Within a mean-field microkinetic model on optB88-vdW//rev-vdW-DF2 (worse than guessing on published processes), thermal ALD of PtSi on Si-terminated PtSi(011) (b < a < c setting) using Pt(CH3)2(CO)2 followed by SiH3Cl (doses: 10 Pa for 2 s then 100 Pa for 10 s, with 5 s purges) (remark: this model missed its lab check; growth from the precursor alone may be false; the model has no sink for the precursor's carbon, so any that stays limits growth; some by-products' volatility is assumed; saturation is unsure, as dense layers rebuild the surface; no growth of PtSi, with solid C favoured; that may be false, as this functional puts deposition too far uphill; not yet steady) is found to have a net growth per cycle (GPC) of Pt at 200 °C of 0.013 atoms/nm² and a net growth per cycle (GPC) of Si at 200 °C of 0.013 atoms/nm².